{"compound": "reaction Ru(Me-amd)(CO)* → Ru(CO)* + Me-amd* on Ru(10-11)", "system": "Me-amd: N,N'-dimethylacetamidinate", "method": "RPBE//rev-vdW-DF2", "remark": "close to its periodic image, so may depend on the cell's size", "forward activation barrier from the adsorbed reactant [eV]": 0.08}
{"compound": "removal of one neutral hydrogen atom from gaseous TiH2Cl⁻ to leave TiHCl⁻", "method": "ωB97M-V//ωB97X-D3(BJ)", "remark": "not checked against measurements; a ground state's spin is unsure", "energy change on dissociation at 0 K [eV]": 3.19}
{"compound": "low-density amorphous InGaZnO4 (5.24 g/cm³)", "system": "O atom (bonded to 2 Ga and 1 Zn; 3.58 Å from the defect) at an O vacancy holding two H (charge +2; as one H on metal and a hydroxyl; the missing O was bonded to 2 Ga and 1 Zn; nearest metals Ga at 1.7 Å, Ga at 1.9 Å, In at 4.0 Å, Ga at 4.0 Å and Zn at 4.2 Å)", "method": "HSE06 on r2SCAN geometries", "remark": "such values missed their lab check; a learned potential made the glass", "electric quadrupole coupling constant C_Q of the O-17 nucleus [MHz]": 5.12}
{"compound": "a free-standing (101) film of 6 cation layers cut from polar orthorhombic (Pca21) Hf0.5Zr0.5O2", "system": "polar axis c, Hf and Zr in alternate planes, with 1 × (OH⁻ added on the positive face and H⁺ added on the negative face) per 37 Å² cell", "method": "one-shot HSE06 on r2SCAN+rVV10 orbitals and geometries", "remark": "not checked against measurements; sensitive to the arrangement of H; the k-mesh can miss a band edge", "bulk-based EA of the positively polarized surface [eV]": 1.32, "electron affinity χ of the negatively poled surface, referenced to the bulk conduction band minimum [eV]": 1.28}
{"compound": "Si(001)-(2×1):H surface, apart from the reacting sites", "system": "reaction I* + H* → HI(g) (recombinative desorption) at the two atoms of one dimer (Ge-I and Ge-H), surface supercell of 2.36 nm²", "method": "RPBE//r2SCAN+rVV10", "remark": "not checked against measurements; a structure isn't fully relaxed", "pre-desorption reaction energy (to adsorbed products) [eV]": 2.09, "ΔE_des of the gaseous product [eV]": -0.30}
{"compound": "gas-phase reaction ZrCpF3 → ZrCpF2 + F", "method": "a collision-limit estimate on ωB97M-V//PBE0-D3(BJ)", "remark": "not checked against measurements", "common logarithm of an upper bound on the high-pressure-limit rate constant in s⁻¹ at 200 °C": -50.7, "common logarithm of an upper bound on the high-pressure-limit rate constant in s⁻¹ at 300 °C": -38.7, "common logarithm of an upper bound on the high-pressure-limit rate constant in s⁻¹ at 400 °C": -30.3}
{"compound": "the gas-phase dissociation HNiPr2 → (CH3)2CHNHCH(CH2)CH3 + H", "system": "parent molecule: diisopropylamine", "method": "CCSD(T)//ωB97X-D3(BJ)", "remark": "not checked against measurements", "0 K bond dissociation energy [eV]": 4.31}
{"compound": "m-HfO2", "system": "Re(Hf), N↑ − N↓ equivalent to 1 μB at q = +2 and 2 μB at q = +1", "method": "HSE06", "double donor level (+2/+1) above E_v [eV]": 1.85, "double donor level (+2/+1) below E_c [eV]": 3.87}
{"compound": "ZrNbP", "space_group": "Pnma", "system": "r2SCAN structure, axes b < a < c", "method": "r²SCAN", "areal ballistic conductance for transport normal to the (111) plane [×10¹⁵ S/m²]": 0.369}
{"compound": "reaction Mo((CH3)3CN)* → Mo(CH3C(CH2)(CH3)N)* + H* on Mo(110)", "method": "harmonic transition-state theory on RPBE//rev-vdW-DF2", "remark": "the barrier may be too low, as DFT didn't follow the whole path", "base-10 logarithm of the per-site reverse rate constant in s⁻¹ at 300 °C and unit coverages": 5.9}
{"compound": "Br/RuAl(110) with 16.0 Br atoms nm⁻² adsorbed on the originally clean surface", "system": "removal of one surface atom as AlBr3(g), cell area 1.00 nm²", "method": "RPBE//r2SCAN+rVV10", "remark": "not checked against measurements; a rebuilt layer, which a real surface needn't reach; an upper bound; r2SCAN+rVV10's magnetism here may be an artefact", "minimum removal energy over the sites sampled, any ligands coming from the surface [eV]": -0.35}
{"compound": "an isolated pair of neutral Ni and Br atoms", "system": "lowest electronic state found, relative to the separate atoms", "method": "scalar-relativistic r2SCAN", "remark": "not checked against measurements", "two-body interaction energy at 2 Å separation [eV]": -3.235}